DFT results

CsYMnBr6 (P312), (11-20) surface, 10.5 Å film | HSE | net magnetic moment μ 0.6 μB per atom
Co2FeNi (Pmm2) | BEEF-vdW | net magnetic moment μ 1.6 μB per atom
monoclinic Li2MnTeO6 (C2), (100) surface, film thickness 4.7 Å | GGA-PBEsol | net magnetic moment μ 0.3 μB per atom
monoclinic vanadium tin sulfide VSnS4 (P2/c), freestanding sheet, 1 monolayer | rVV10 | net magnetic moment μ 0.2 μB per atom
CoPt2Ni4, (100) film, about 8 Å thick (on the ordered crystal's own axes), with Fe for the outermost Pt | HSE | net magnetic moment μ 1.3 μB per atom
tetragonal strontium iron phosphide SrFe2P2 (I4/mmm), (101) surface, film thickness 3.6 Å | GGA-PBEsol | net magnetic moment μ 0.8 μB per atom
Fe2Rh3Cu (P-3m1) | GGA-PBEsol | net magnetic moment μ 1.4 μB per atom
tetragonal intermetallic MgCo5Ga4 (P4/mmm), (110) surface, film thickness 4.1 Å | HSE (remark: doubtful) | net magnetic moment μ 0.8 μB per atom